| crystal | space group | theory | remark | net magnetic moment [μB/atom] |
|---|---|---|---|---|
| CuBC4N4 | P-43m | r²SCAN | - | 0.0 |
| magnesium zinc sulfide MgZn4S5 | Cmc21 | r²SCAN | - | 0.0 |
| Ti2CAs | P63/mmc | r²SCAN | - | 0.0 |
| lead titanium oxide Pb8Ti8O23 | Pmm2 | r²SCAN | - | 0.0 |
| Mg3Si9B36C | R3m | r²SCAN | - | 0.0 |
| SrAuGa | P213 | r²SCAN | - | 0.0 |
| magnesium manganese antimonide MgMn2Sb2 | P-3m1 | r²SCAN | - | 0.0 |
| iron aluminum carbide Fe6Al2C | P4/mmm | r²SCAN | the magnetic order is undecided | 0.6 |
| La9Pb3C2 | P-3m1 | r²SCAN | the magnetic order is undecided | 0.1 |
| rubidium praseodymium oxide RbPrO2 | R-3m | r2SCANh | 4f moments left out | 0.0 |
| Er-Mn-Fe-Sn compound ErMn3Fe3Sn6 | P6mm | r²SCAN | 4f moments left out | 0.0 |
| YCr2SbO8 | P21 | r2SCAN+U | - | 0.2 |
| ScInTe2 | R-3m | HSE | - | 0.0 |
| strontium tantalum oxide SrTa4O10 | P1 | r²SCAN | - | 0.0 |
| hexagonal ZrO | P-62m | r²SCAN | - | 0.0 |
| TlGaO2 | Ima2 | r²SCAN | - | 0.0 |